Crystal, Space group, System, Method, Remark, Surface energy per unit area [J m-2]
Mo2AlSi3, "P3_112, trigonal", (2-1-13) facet, r2SCAN, -, 2.32
Na4SnO4, P-1, (011) surface, r2SCAN, -, 0.52
vanadium dioxide, "Pbcn, orthorhombic", (110) facet, r2SCAN, -, 0.74
Cs3Bi2V3O12, "R3c, rhombohedral", (10-14) facet, r2SCAN, -, 0.19
BaLa2Hf(BO3)4, "P-1, triclinic", (01-1) facet, r2SCAN, -, 0.64
Li3W2N4, P-6m2, (0001) surface, r2SCAN, -, 0.21
FeNiAs6, "Pn-3, cubic", "(100) facet, non-spin-polarized", r2SCAN, -, 1.04
ordered IrSb2.5As0.5, "C2/m, monoclinic", (001) facet, r2SCAN, -, 1.00
CdZnGeSe4, I-4, (100) surface, r2SCAN, -, 0.35
magnesium silicon arsenide, "C222, orthorhombic", (310) facet, r2SCAN, may be polar, 0.73
indium monotelluride, "P6_3/mmc, hexagonal", (11-23) facet, r²SCAN+rVV10, -, 0.47
Ag2ZnIn7, "I4/mmm, tetragonal", (101) facet, r2SCAN, perhaps lowered by a distortion, 0.50
SrNiH3, "P6_3/mmc, hexagonal", "(10-10) facet, non-spin-polarized", r2SCAN, perhaps lowered by a distortion, 0.82
LiCaSn, "P-6m2, hexagonal", (10-12) facet, r2SCAN, -, 0.80
perovskite-type YRh3B, "Pm-3m, cubic", (310) facet, r²SCAN+rVV10, -, 2.67
NiSn(BO3)2, "R-3, rhombohedral", (01-12) facet, r²SCAN+U, -, 1.17